Computed values

Task: estimate the r²SCAN with HSE06 band edges result for a potassium dopant on a boron site in zinc-blende BP (remark: not converged with the cell's size).
Answer: (+/0) level relative to the valence band maximum 0.83 eV, (+/0) level's depth below the conduction band minimum 1.13 eV, (0/-) level relative to the valence band maximum 1.17 eV and (0/-) level's depth below the conduction band minimum 0.79 eV

Task: estimate the HSE06 result for a carbon self-interstitial adjacent to an aluminum substitutional in diamond (C) (charge 0, spin 1/2, about C1 symmetry, nucleus: C with 4 C at 1.50 to 1.56 Å, 2.18 Å from the atom with the most spin).
Answer: isotropic ¹³C hyperfine coupling constant 46.1 MHz, b(¹³C) (where A∥ = a + 2b) 4.14 MHz, Voronoi spin population of the atom 0.035 electrons, l = 0 projected spin population in the atom's PAW sphere 0.006 electrons and integrated p spin density inside the atomic PAW sphere 0.017 electrons

Task: estimate the LC-ωPBE-D3(BJ)/SMD//B3LYP-D4 result for the aqueous cleavage of the Si-N bond of Si(OSi(OH)3)(OH)2-NHSiH3 (a cluster model of nitride with silica on it) by two HF (1 M pre-complexed etchant, +3 explicit H2O, associative route) (remark: this method missed its lab check).
Answer: ΔGRC relative to isolated reactants (T = 25 °C) 21.7 kJ mol⁻¹, G(TS1) − G(separated reactants) for Si–F bond formation with H transfer at 25 °C 35.0 kJ mol⁻¹, ΔG of the adduct intermediate with respect to the separate reactants at 25 °C -11.4 kJ mol⁻¹, relative free energy of TS2 at 25 °C (Si-N cleavage, separated reactants taken as zero) -0.7 kJ mol⁻¹ and ΔG of the product complex vs. separated reactants (25 °C) -47.2 kJ mol⁻¹

Q: What does dielectric-dependent range-separated hybrid r²SCAN give for vanadium on Mo's site beside an adatom of H in free-standing monolayer 2H-MoS2 (remark: a charge is only barely stable; such values missed their lab check)?
A: The (+/0) level relative to the valence band maximum is 0.14 eV, the (+/0) level's depth below the conduction band minimum is 2.61 eV and the defect level ε(+1/0) with respect to the vacuum level is -6.52 eV.